## CH<sub>3</sub>C(C)C(CH)O on Ru(0001)
optB88-vdW//rev-vdW-DF2 results
remark: the same calculation in rev-vdW-DF2 missed its lab check
reaction energy to form it from the gases CH<sub>4</sub>, H<sub>2</sub>O and H<sub>2</sub>: 4.56 eV

## amorphous indium gallium zinc oxide with an atomic ratio of In:Ga:Zn = 3:1:2, O atom (bonded to 3 In; 3.34 Å from the defect) at an O vacancy (charge 0; the missing O was bonded to 2 In and 1 Ga; nearest metals In at 1.7 Å, In at 1.9 Å, Ga at 2.3 Å, In at 3.3 Å and In at 3.7 Å)
r²SCAN results
remark: such values missed their lab check; a learned potential made the glass; it may ionize in a larger cell
C_Q (e²qQ/h) of ¹⁷O: 3.96 MHz
quadrupolar asymmetry parameter η<sub>Q</sub>: 0.47